First-principles data

According to PBE+D3, alpha-Cr2O3 (remark: in its own antiferromagnetic order) has a net moment of 0.00 μB/atom.
According to BLYP, W18O49 (P2/m) has a net moment of 0.00 μB/atom.
At the rev-vdW-DF2 level, U3Si (I4/mcm) shows a net moment of 0.00 μB/atom.
At the revPBE+D3 level, CeNaP2Se6 (P21/c) shows a net moment of 0.10 μB/atom.
According to PBEsol, CdCl2-type NiI2 (remark: in its own antiferromagnetic order) has a net moment of 0.00 μB/atom.
At the revPBE+D3 level, A15 AuNb3 shows a net moment of 0.00 μB/atom.
Measurements on Fe5Eu3O12 (Ia-3d) find a saturation moment per atom of 0.139 μB (garnet, 0 K). According to PBE+U, Fe5Eu3O12 (Ia-3d) has a net moment of 0.65 μB/atom.
At the r2SCAN-L level, Ni2NbAl (Fm-3m) shows a net moment of 0.00 μB/atom.
At the optB88-vdW level, MnSiO3 clinopyroxene (remark: in its own antiferromagnetic order) shows a net moment of 0.00 μB/atom.
According to PBE0, Nd3Te4 (I-43d) (remark: 4f moments left out) has a net moment of 0.05 μB/atom.
As measured, Mn3Ge (D0_22, I4/mmm) has a saturation moment per atom of 0.23 μB (298 K, composition Mn3.4Ge). According to BLYP, hexagonal Mn3Ge (remark: in its own antiferromagnetic order) has a net moment of 0.00 μB/atom.
According to OFR2, pyrite-type MnTe2 (Pa-3) has a net moment of 1.08 μB/atom.